{"formula": "gaseous Zr(CF3)(OMe)3⁺", "case": "doublet, rearranged, cation of: trimethoxo(trifluoromethyl)zirconium", "xc": "ωB97X-D3(BJ)", "net Hirshfeld charge on the Zr atom [e]": 0.83, "Hirshfeld spin on Zr": 0.01}
{"formula": "gaseous ZrPhCl3", "case": "name: trichloro(phenyl)zirconium", "xc": "ωB97X-D3(BJ)", "net Hirshfeld charge on the Zr atom [e]": 0.64, "Hirshfeld charge on the phenyl ligand [e]": -0.09, "Hirshfeld (stockholder) charge of each Cl atom [e]": -0.18}
{"formula": "gaseous ZrF4(NMe3)⁻", "case": "doublet, anion of: tetrafluoro(trimethylamine)zirconium", "xc": "ωB97X-D3(BJ)", "remark": "the ion is at best metastable", "net Hirshfeld charge on the Zr atom [e]": 0.44, "lowest net atomic charge on F from Hirshfeld population analysis [e]": -0.37, "maximum F partial atomic charge (Hirshfeld) [e]": -0.36, "Hirshfeld charge on the trimethylamine ligand [e]": 0.01, "Hirshfeld spin on Zr": 0.82, "min. Hirshfeld spin on one F atom": 0.02}
{"formula": "gaseous ZrCl2I", "case": "name: dichloroiodozirconium", "xc": "ωB97X-D3(BJ)", "net Hirshfeld charge on the Zr atom [e]": 0.50, "Hirshfeld (stockholder) charge of each Cl atom [e]": -0.19, "net Hirshfeld charge on the I atom [e]": -0.12, "Hirshfeld spin on Zr": 0.96, "Hirshfeld spin population per Cl atom": 0.01, "Hirshfeld spin on I": 0.01}
{"formula": "gaseous ZrH⁻", "case": "triplet, anion of: zirconium monohydride", "xc": "ωB97X-D3(BJ)", "net Hirshfeld charge on the Zr atom [e]": -0.71, "net Hirshfeld charge on the H atom [e]": -0.29, "Hirshfeld spin on Zr": 1.98, "Hirshfeld spin on H": 0.02}
{"formula": "gaseous Zr(NEt2)4⁻", "case": "doublet, anion of: tetrakis(diethylamido)zirconium", "xc": "ωB97X-D3(BJ)", "remark": "more diffuse functions might bind the anion more; the ion is at best metastable", "net Hirshfeld charge on the Zr atom [e]": 0.49, "least positive Hirshfeld charge on one diethylamido ligand [e]": -0.38, "most positive Hirshfeld charge on one diethylamido ligand [e]": -0.35, "Hirshfeld spin on Zr": 0.75, "Hirshfeld spin population on each diethylamido ligand": 0.06}
{"formula": "gaseous ZrCpCl3⁻", "case": "doublet, anion of: trichloro(cyclopentadienyl)zirconium", "xc": "ωB97X-D3(BJ)", "net Hirshfeld charge on the Zr atom [e]": 0.37, "Cp ligand charge (Hirshfeld) [e]": -0.29, "Hirshfeld (stockholder) charge of each Cl atom [e]": -0.36, "Hirshfeld spin on Zr": 0.67, "sum of Hirshfeld atomic spin populations over the Cp ligand": 0.18, "Hirshfeld spin population per Cl atom": 0.05}
{"formula": "gaseous ZrF3(OH)⁻", "case": "doublet, anion of: trifluoro(hydroxo)zirconium", "xc": "ωB97X-D3(BJ)", "net Hirshfeld charge on the Zr atom [e]": 0.44, "Hirshfeld (stockholder) charge of each F atom [e]": -0.38, "Hirshfeld charge on the OH ligand [e]": -0.33, "Hirshfeld spin on Zr": 0.90, "Hirshfeld spin population per F atom": 0.03, "sum of Hirshfeld spin populations on O and H of the hydroxo ligand": 0.04}
{"formula": "gaseous ZrF4⁺", "case": "doublet, cation of: zirconium tetrafluoride", "xc": "ωB97X-D3(BJ)", "net Hirshfeld charge on the Zr atom [e]": 1.37, "lowest net atomic charge on F from Hirshfeld population analysis [e]": -0.18, "maximum F partial atomic charge (Hirshfeld) [e]": -0.01, "Hirshfeld spin on Zr": -0.02, "min. Hirshfeld spin on one F atom": 0.00, "highest Hirshfeld spin population among the fluorine atoms": 0.51}
{"formula": "gaseous Zr(MeCp)Me⁺", "case": "doublet, cation of: methyl(methylcyclopentadienyl)zirconium", "xc": "ωB97X-D3(BJ)", "net Hirshfeld charge on the Zr atom [e]": 0.84, "sum of Hirshfeld atomic charges over the MeCp ligand [e]": 0.25, "total Hirshfeld charge of the methyl group [e]": -0.08, "Hirshfeld spin on Zr": 0.88, "methylcyclopentadienyl Hirshfeld spin population": 0.11, "methyl Hirshfeld spin population": 0.02}
{"formula": "gaseous ZrCl2(OEt)", "case": "name: dichloro(ethoxo)zirconium", "xc": "ωB97X-D3(BJ)", "net Hirshfeld charge on the Zr atom [e]": 0.61, "Hirshfeld (stockholder) charge of each Cl atom [e]": -0.23, "Hirshfeld partial charge of the ethoxo group [e]": -0.14, "Hirshfeld spin on Zr": 0.96, "Hirshfeld spin population per Cl atom": 0.01, "OEt Hirshfeld spin population": 0.01}
{"formula": "gaseous ZrMeCl3⁻", "case": "doublet, anion of: trichloro(methyl)zirconium", "xc": "ωB97X-D3(BJ)", "net Hirshfeld charge on the Zr atom [e]": 0.37, "total Hirshfeld charge of the methyl group [e]": -0.32, "Hirshfeld (stockholder) charge of each Cl atom [e]": -0.34, "Hirshfeld spin on Zr": 0.84, "methyl Hirshfeld spin population": 0.04, "Hirshfeld spin population per Cl atom": 0.04}